Simulation summary

We ran r2SCAN+rVV10 on the etch step NF3(g) → F (on 1 Mg) + NF2 (on 3 Mg and 1 O), with the surface's O-Mg and Mg-O parted (NF3 breaking its N-F bond) on adsorbate-free MgO(100) (1.41 nm² surface cell) and found that its Δμ$_{⊥}$ per cell (initial surface → adsorbed products, outward positive) is -0.90 e Å.
When the etch step (*O)SiF3 + HCl(g) + H2O(g) → *OH + H2O(g) + SiClF3(g) (HCl breaking the last Si-O back bond, with H2O as the proton's relay; once the site has reacted with 2 HF) on hydroxylated α-cristobalite SiO$_{2}$(101) (4.9 OH/nm², single silanols) (1.63 nm² surface cell) is calculated with r2SCAN+rVV10, the Δμ per cell along the outward normal (final minus initial surface, any gaseous product removed) is -0.15 e Å.
When the etch step (*Si)3SiH + NF2(g) → (*Si)3Si• + NHF2(g) (NF2• taking H) on slab of Si(111) whose top-layer atoms are each capped with one H (1.15 nm² surface cell) is calculated with r2SCAN+rVV10, the change in the slab's outward dipole per simulation cell on going from the unreacted surface to the saddle point is -0.18 e Å, the q$_{Hirshfeld}$(reacting Si, TS) is 0.04 e, the q$_{Hirshfeld}$(reacting H, TS) is -0.03 e, the q$_{Hirshfeld}$(reacting N, TS) is 0.10 e and the Δμ per cell along the outward normal (final minus initial surface, any gaseous product removed) is 0.00 e Å.
We ran r2SCAN+rVV10 on the etch step (*Ge)(*GeH)(*Si)Si(OH) + HBr(g) → (*Ge)(*Si)SiBr(OH) + *GeH2 (HBr breaking the Si-Ge dimer bond) on (OH + H)/Si$_{0.5}$Ge$_{0.5}$(100) (one Si–OH and one Ge–H per dimer, alternate sides of the row) (Si site, nearest neighbors before the step: O 1.66 Å, Si 2.36 Å, Ge 2.40 Å, Ge 2.46 Å, bond broken: 2.46 Å, cell area: 1.22 nm²) (remark: one random arrangement of the alloy) and found that its Δμ per cell along the outward normal (final minus initial surface, any gaseous product removed) is -0.08 e Å.